Calculated properties

Compound, Case, Functional, Remark, P 2p XPS chemical shift relative to the defect-free host [eV], Initial-state P 2p binding-energy shift with respect to the pristine crystal [eV], Final-state term of the P 2p CLS (referenced to the defect-free bulk) [eV]
gallium phosphide, "S–Zn defect pair (S_P–Zn_Ga), charge 0, atom: P with 1 Zn at 2.33 Å and 3 Ga at 2.33 to 2.35 Å, 2.3 Å from the defect", r2SCAN ΔSCF, "such values missed their lab check, which had only other elements; one k-point can split like atoms by about 0.3 eV", -0.30, -0.34, 0.04